| Compound | Symmetry | System | Functional | Remark | Result | measured |
|---|---|---|---|---|---|---|
| orthorhombic Mg2 O8 S1 Se1 | Amm2 | - | mBJ | - | hole mass (harmonic mean over directions) 2.622 m_e | - |
| tetragonal BaCaTi2O6 (barium calcium titanium oxide) | P4/mmm | +0.75% biaxial strain in the (001) plane | GGA-PBEsol | - | lattice constant a 3.947 Å; lattice constant c 7.781 Å; density 5.056 g/cm³; mean distance to the nearest neighbour 2.104 Å; shortest distance from Ti to its first shell of neighbours 1.885 Å; longest distance from Ti to its first shell of neighbours 2.006 Å | - |
| tetragonal Pb2SnTiO6 (lead tin titanium oxide) | P4/mmm | - | SevenNet-l3i5 (machine-learned potential) | - | shear modulus (Hill average) 78.86 GPa; Young's modulus (Hill average) 201.9 GPa; elastic constant C11 261.6 GPa; elastic constant C12 93.13 GPa; elastic constant C13 98.62 GPa; elastic constant C33 274.6 GPa | - |
| orthorhombic Mo3SnTe8 (molybdenum tin telluride) | Pmm2 | - | LDA | - | volume 26 Å³ per atom | - |
| TaW2N3 | P-6m2 | +1% uniaxial strain along [0001] | GGA-PBEsol | - | density of states within about 0.4 eV of the Fermi level 0.386 states/eV per atom; energy relative to the unstrained cell 2.081 meV/atom; uniaxial stress, positive in tension 6.565 GPa | - |
| Tl3TaSe4 | I-43m | - | GGA-PBE | without LO-TO splitting | highest zone-center phonon 265 cm⁻¹ | - |
| hexagonal WMo2C3 (tungsten molybdenum carbide) | P-6m2 | at 9 GPa | r²SCAN | without LO-TO splitting | highest zone-center phonon 743 cm⁻¹ | - |
| ferroelectric lithium metatantalate | - | - | PBE0@PBE | doubtful: the k-points may have missed a band edge, or a crossing of bands | calculated band gap 6.3 eV | band gap = 4.7 eV |